Simulation summary

At the HSE06 level, an oxygen vacancy defect in bixbyite In2O3 (Ia-3) (charge +1, spin 1/2, about C1 symmetry, nucleus: In with 5 O at 2.07 to 2.20 Å, 3.56 Å from the atom with the most spin) (remark: probably depends on the cell's size; the isotropic part lacks core polarization) shows a smallest-magnitude principal value of the ¹¹⁵In hyperfine tensor of 495 MHz, an intermediate-magnitude principal value of the ¹¹⁵In hyperfine tensor of 496 MHz and a ¹¹⁵In hyperfine A-tensor eigenvalue with the largest absolute value of 516 MHz.